Computed values

With ωB97X-D3(BJ), we obtain for the transition state of the gas-phase oxidative addition Mo(EtCp)2 + SiH4 → MoH(EtCp)2(SiH3) (triplet path) a magnitude of the imaginary frequency of 201 cm-1, a total Hirshfeld charge on the first reactant's atoms of 0.21 e and a net spin population on the first reactant's atoms of 1.84. Calculations on a free-standing 1.8 nm thick (100) film of cubic hafnium nitride in Fm$\bar{3}$m, no. 225 (8 atomic layers, 300 K, current along [001]) with PBEsol + non-self-consistent spin-orbit coupling on rescaled r2SCAN geometries (remark: not checked against measurements) yield a ballistic conductance per width of 20.9 G₀/nm, a ballistic conductance per cross-sectional area of 0.901 ×10¹⁵ S/m², a ratio to the bulk's ballistic conductance per area of 0.859 and a ratio to the bulk's conductivity (at the same constant relaxation time) of 0.754. With r2SCAN+rVV10, we obtain for an isolated Al adatom on Ir(111) under 1.5% biaxial tensile strain (remark: this method missed its lab check on metal adatoms; the program warned about an electronic state) an adsorption energy from the free atom (negative if bound) of -4.925 eV. With HSE06, we obtain for an iridium interstitial in baddeleyite-type hafnium oxide (charge 0, spin 1/2, about C1 symmetry, nucleus: O with 4 Hf at 2.06 to 2.38 Å, 2.54 Å from the atom with the most spin) (remark: this charge is never the stable one) a principal ¹⁷O hyperfine value (smallest in size) of -6.37 MHz, a principal ¹⁷O hyperfine value (middle in size) of -6.66 MHz, a principal ¹⁷O hyperfine value (largest in size) of -14.1 MHz and a core-polarization part of the isotropic ¹⁷O hyperfine coupling of 1.76 MHz. Calculations on a Si atom (bonded to 2 O at 1.64 to 1.65 Å and 2 Si at 2.28 to 2.32 Å; bonded to the added O; 1.2 Å into the Si from the interface) at interstitial O (charge 0; 0.5 Å into the Si from the interface) in a stack of Si$_4$O$_5$N$_2$ layer on the (001) surface of silicon with PBEsol ΔSCF on HSE06 geometries (remark: atoms' shifts narrowly missed their lab check; one small model of the interface; the frozen core made Si's shifts 12% too large in test molecules) yield a core-level Si 2p binding-energy shift (relative to the same atom without the defect) of 0.62 eV, an initial-state part of the Si 2p shift (relative to the same atom without the defect) of 0.38 eV and a final-state (screening) part of the Si 2p shift (relative to the same atom without the defect) of 0.24 eV. Calculations on a surface Si atom (bonded to 4 N; 0.6 Å below the adsorbate-free surface's top heavy atom; one of 3 alike) beside intact adsorbed SiMe3(NMe2) on pristine β-Si$_3$N$_4$(10$\bar{1}$0) (coverage 0.76 per nm²) with r2SCAN on r2SCAN+rVV10 geometries (remark: a bond of the surface opens) yield a Bader charge of Si (ground state) of 2.98 e, a Bader charge of Si (with the core hole, counting its charge) of 2.78 e and a range of the initial-state Si 2p3/2 shifts over the like atoms (highest less lowest) of 0.23 eV. Calculations on substitutional nitrogen on the oxygen site in theta-alumina (on the O site with 3 Al neighbours at a mean 1.79 Å, net spin 1 μB at charge 0 and 0 μB at charge -1, in a metastable form at charge -1) with DD-r2SCAN (remark: such barriers missed their lab check, and real ones can be far lower) yield a classical capture barrier from the configuration-coordinate curves (electron capture at charge 0) of 1.26 eV, a Marcus capture barrier (electron capture at charge 0) of 1.28 eV, a classical capture barrier from the configuration-coordinate curves (hole capture at charge -1) of 2.06 eV and a Marcus capture barrier (hole capture at charge -1) of 1.84 eV. Calculations on an O atom (bonded to 2 O) of intact adsorbed O3 on bare, unpassivated (110) In$_{0.5}$Ga$_{0.5}$As (coverage 0.69 per nm²) with r2SCAN ΔSCF on r2SCAN+rVV10 geometries (remark: not checked against measurements; the alloy is an ordered stand-in; at best metastable, as a reacted form is lower) yield an initial-state part of the O 1s shift (relative to O bonded to 2 O in gaseous O3) of -5.10 eV. Calculations on Cd on Ga's site at the threading mixed (a+c) dislocation in GaN in P63mc (Burgers vector 1/3⟨11-23⟩, line along [0001], glide plane (1-100), lowest core structure found, one defect per 10.4 Å of line) with r2SCAN yield a distance from Cd to its nearest atom (at the core, charge -1) of 2.28 Å, a Löwdin charge of Cd (at the core, charge -1) of 1.50 e, a distance of its best site from the core's centre (charge -1) of 3.7 Å and an excess Voronoi volume of its best site in the clean core (charge -1) of 16.0 %. Calculations on a bilayer of α-In2Se3-type In2S3 (fourfold side down) on α-In2Se3-type In2S3 (fourfold side up) sliding from AcBbA BcCaB to AcBbA CaAbC stacking (at -2% biaxial strain, sites lettered from the bottom, anions in capitals) with LDA (remark: not checked against measurements) yield a 2D elastic constant C11 of one layer of 92.4 N/m and a 2D elastic constant C12 of one layer of 40.2 N/m. With HISS, we obtain for the C interstitial near the Al$_2$O$_3$/4H-SiC(0001) interface (0.5 Å into the amorphous Al2O3 from interface 2, the C face, (000-1), of 4H-SiC against Al2O3, bonded to 1 C + 3 Si at charge +2, bonded to 2 Al + 1 C + 1 Si at charge -4, Fermi level at the VBM of 4H-SiC, against graphite) (remark: one site in one model; includes a wider rearrangement of the stack; not checked against measurements) a formation energy (charge 0) of 1.90 eV. With optB88-vdW//rev-vdW-DF2, we obtain for CH3 adsorbed on Si-terminated CoSi2(111) precovered with 5.4 CH3 per nm² (1.12 nm² cell) (remark: the same calculation in rev-vdW-DF2 missed its lab check on clean surfaces; the surface itself rearranges; the layer rearranges into a lower form than its reference) an adsorption energy (negative if bound) of -2.65 eV and a change in adsorption energy from the clean surface (positive if weaker) of -0.33 eV. With transition-state theory on HSE06-D3(BJ)//r2SCAN+rVV10, we obtain for the reaction O-H* + O-AlMe2* → (O)2AlMe* + CH4 (later ligand exchange; following O-H* + AlMe3 → O-AlMe2* + CH4; the grafted Al is bonded to one O and one OH of the surface) on amorphous Ta$_2$O$_5$ with an areal OH density of 4.7 groups/nm² (1.27 nm² cell) (remark: r2SCAN+rVV10 missed its lab check on barriers; one patch of a glass that a learned potential made) a log10 of the rate constant of crossing the barrier in s⁻¹ (100 °C) of -0.7, a log10 of the rate constant of crossing the barrier in s⁻¹ (200 °C) of 2.1, a log10 of the rate constant of crossing the barrier in s⁻¹ (300 °C) of 3.8 and a log10 of the rate constant of crossing the barrier in s⁻¹ (400 °C) of 5.1. Calculations on an O atom (bonded to 1 In, 1 Ga and 2 Zn; 3.15 Å from the defect) at an O vacancy holding two H (charge 0; as two H on metals; the missing O was bonded to 3 In and 1 Zn; nearest metals In at 2.0 Å, In at 2.1 Å, Zn at 2.5 Å, In at 2.6 Å and Zn at 3.2 Å) in amorphous In-Ga-Zn oxide (In:Ga:Zn = 2:1:3) with r2SCAN (remark: such values missed their lab check; a learned potential made the glass; the sign means little, as η is near 1) yield a quadrupole coupling C_Q of ¹⁷O of -1.71 MHz and a field-gradient asymmetry η of 0.99. With HSE06, we obtain for Cr on Si's site in Si2N2O in Cmc21 (net spin 1 μB at charge +1 and 2 μB at charge 0) (remark: such energies were too low in their lab check) a vertical emission energy if radiative (electron capture at charge +1) of 4.97 eV and a vertical photoionization energy (hole release from charge +1) of 1.63 eV. Calculations on a pair made of substitutional yttrium on the lanthanum site and substitutional silicon on the lanthanum site in A-lanthanum oxide (charge 0, spin 1/2, about Cs symmetry, nucleus: La with 7 O at 2.35 to 2.76 Å, 3.98 Å from the atom with the most spin, mean of 2 alike) with DD-PBE0 on HSE06 geometries (remark: this charge is never the stable one; the isotropic part lacks core polarization) yield an isotropic ¹³⁹La hyperfine coupling a of 25.6 MHz and an axial ¹³⁹La hyperfine coupling b (A∥ = a + 2b) of -0.45 MHz.